With r2SCAN, we obtain for HfSc₂Ru₂Ga [I4/mmm] an enthalpy of formation of -0.72 eV/atom. Calculations on MgNi6In5 [C2/m] with r²SCAN+rVV10 (remark: doubtful: it includes the strain energy of another functional's geometry) yield an enthalpy of formation of -0.15 eV/atom. With r2SCAN, we obtain for AgAuS₂ [C2/m] an enthalpy of formation of -0.14 eV/atom. With AM05, we obtain for Zr₅CN₄ [Immm] (remark: doubtful: it includes the strain energy of another functional's geometry) an enthalpy of formation of -1.86 eV/atom. With HSE06, we obtain for V2Mo2Al3 [R-3m] (remark: doubtful: it includes the strain energy of another functional's geometry) an enthalpy of formation of -0.26 eV/atom. Calculations on Cd2SnGeAs4 [I-42m] with r²SCAN+D3(BJ)-ATM (remark: doubtful: it includes the strain energy of another functional's geometry) yield an enthalpy of formation of -0.12 eV/atom. With r²SCAN+rVV10, we obtain for SrNiAl₂ [R3m] an enthalpy of formation of -0.36 eV/atom. With PBEsol, we obtain for Hf₄RhCu [P4/mmm] an enthalpy of formation of -0.37 eV/atom. With r2SCAN, we obtain for Ca₂Cu₃Ge [P6₃/mmc] an enthalpy of formation of -0.28 eV/atom. With r²SCAN+D3(BJ), we obtain for a two-dimensional crystal of CaSn₂S₅ [Pmmn] (1 ML) an enthalpy of formation of -0.92 eV/atom. Calculations on Nb₂Pt₂S₆TeSe [Cm] with BEEF-vdW yield an enthalpy of formation of -0.57 eV/atom. Calculations on TiNi₁₂Sb₃ [P4/mmm] with OFR2 (remark: doubtful: it includes the strain energy of another functional's geometry) yield an enthalpy of formation of -0.21 eV/atom. Calculations on NbWSnS₆ [Cm] with HSE06+D3(BJ) (remark: doubtful: it includes the strain energy of another functional's geometry) yield an enthalpy of formation of -0.74 eV/atom. Calculations on SrSnO3 [Cmcm] with HSE06 yield an enthalpy of formation of -2.20 eV/atom. With SG4, we obtain for In₄GaPAs₄ [Cm] an enthalpy of formation of -0.16 eV/atom. Calculations on Ir₆Al₂B [Fm-3m] with HSE06 (remark: doubtful: it includes the strain energy of another functional's geometry) yield an enthalpy of formation of -0.55 eV/atom. With PBEsol, we obtain for Au₈Al [I4/mmm] an enthalpy of formation of -0.12 eV/atom. Calculations on Ga₆Te₃SeS₂ [Cm] with rVV10 yield an enthalpy of formation of -0.47 eV/atom. Calculations on Fe4Co4SiGe3 [Pm] with PBEsol yield an enthalpy of formation of -0.24 eV/atom. Calculations on Sr3PdP4 [Immm] with r²SCAN+SOC (remark: doubtful: it includes the strain energy of another functional's geometry) yield an enthalpy of formation of -1.08 eV/atom. With PBEsol, we obtain for La4B2N5 [C2/m] an enthalpy of formation of -1.47 eV/atom. Calculations on La₃PtCu [C2/m] with PBEsol yield an enthalpy of formation of -0.46 eV/atom. Calculations on Ti₃Mo₂Si₃C₈ [P3m1] with r2SCAN yield an enthalpy of formation of -0.04 eV/atom. Calculations on ZrTaAg [P4/nmm] with r²SCAN+rVV10 (remark: doubtful: it includes the strain energy of another functional's geometry) yield an enthalpy of formation of -0.05 eV/atom.